Computed values

ScInSe2 in P63/mmc by PBEsol => B0 47 GPa
Cu3HgAl8 in Pm-3m by PET-OMat-S (machine-learned potential) => B0 86 GPa
Sb3Te2 in R-3m by PET-OMAD-S (machine-learned potential) (remark: doubtful: it relaxed to a cell whose proportions differ from the given one's by over 8%) => B0 44 GPa
AgCuCdGeSeS3 in P1 by PET-OMAD-S+D3(BJ) (machine-learned potential) => B0 72 GPa
Sr2AgAuBi2 in Cm by PET-MAD-S 1.6 (machine-learned potential) => B0 40 GPa
CsLiZnSe2 in I-4m2 by PBEsol => B0 29 GPa
half-Heusler VCoSn in F-43m by PBEsol => B0 166 GPa
BaSrAg2Sb2 in P-3m1 by PET-OMAD-S (machine-learned potential) => B0 43 GPa